| formula | symmetry | theory | remark | heat of formation [eV atom⁻¹] | expt. |
|---|---|---|---|---|---|
| ordered Hf0.75Zr0.25Se2 | Cmmm | DFT (PBEsol) | - | -0.99 | - |
| ErAuAl | F-43m | MACE-MPA-0 (machine-learned potential) | - | -0.61 | - |
| InB3P4 | R3m | TPSS | doubtful: it includes the strain energy of another functional's geometry | -0.13 | - |
| Zr4CrN5 | I4/m | r2SCAN meta-GGA | - | -1.71 | - |
| Pd5NiGe3 | Amm2 | PET-OMat-S (machine-learned potential) | - | -0.49 | - |
| Pb2Bi2Te5 | P-3m1 | rev-vdW-DF2 | - | -0.24 | formation enthalpy -225 kJ/mol |
| MgCd3 | P-6m2 | PET-OMat-S (machine-learned potential) | - | -0.03 | MgCd3 (P63/mmc): formation enthalpy -0.0538 eV/atom (298 K) |
| LiNbS3 | R3c | SevenNet-0+D3(BJ) (machine-learned potential) | - | -1.03 | - |
| InN | P-6m2 | rev-vdW-DF2 | - | 0.51 | InN (P63mc): formation enthalpy -4.2 kcal/mol (298 K) |
| stannite-type Cu2MnSnS4 | - | DFT (PBEsol) | - | -0.41 | - |
| InAlO3 | R-3c | DFT (PBEsol) | - | -2.31 | - |
| HfSi5C4Ge2 | P3m1 | SevenNet-0 (machine-learned potential) | - | 0.06 | - |
| ordered AlAs0.75Sb0.25 | Pmm2 | PET-OMat-S (machine-learned potential) | - | -0.38 | - |
| ordered In0.5Al0.5Sb | P3m1 | PET-MAD-S 1.6 (machine-learned potential) | - | -0.23 | - |
| PbC3 | P-4m2 | rev-vdW-DF2 | - | 1.64 | - |
| Li2MnO2 | P-3m1 | DFT (PBE) | doubtful: it includes the strain energy of another functional's geometry | -1.61 | - |
| Ta3Mo3Si2C4 | P3m1 | PET-OMat-S (machine-learned potential) | - | -0.39 | - |
| TlBiS2 | P6_3/mmc | DFT-LDA | - | -0.46 | - |
| ordered Ta0.5Nb0.5Sb | Imm2 | DFT (PBE) | - | -0.05 | - |
| TiNbC2 | R-3m | r2SCAN meta-GGA | doubtful: it includes the strain energy of another functional's geometry | -0.90 | - |
| LaYPt4Si4 | Cmmm | optB88-vdW | doubtful: it includes the strain energy of another functional's geometry | -0.97 | - |
| YSc3GaN5 | R3m | DFT (PBE) | doubtful: it includes the strain energy of another functional's geometry | -1.44 | - |
| In2GaSb2Bi | Cm | DFT-LDA | doubtful: it includes the strain energy of another functional's geometry | -0.02 | - |
| In2GaAsSb2 | Pm | PBEsol+D3(BJ) | doubtful: it includes the strain energy of another functional's geometry | -0.02 | - |
| Na3CaLuSe4 | P-43m | rSCAN | doubtful: it includes the strain energy of another functional's geometry | -1.44 | - |
| GeBi4Te7 | P-3m1 | rev-vdW-DF2 | - | -0.20 | formation enthalpy -231.7 kJ/mol (298 K, EMF) |
| Sr2CaTi2O7 | I4mm | r2SCAN meta-GGA | doubtful: it includes the strain energy of another functional's geometry | -3.43 | - |
| ordered Sc0.5Al0.5N | P3m1 | SevenNet-0 (machine-learned potential) | - | -1.49 | - |
| TlTaO4 | Cmc2_1 | DFT (PBE) | - | -1.91 | - |
| ordered Sn0.5Ge0.5O | Pmn2_1 | DFT-LDA | doubtful: it includes the strain energy of another functional's geometry | -1.35 | - |
| AuZn2SbO4 | P2/m | DFT (PBEsol) | doubtful | -0.82 | - |
| Pb3SnRu2O9 | P4/mmm | DFT (PBEsol) | - | -1.15 | - |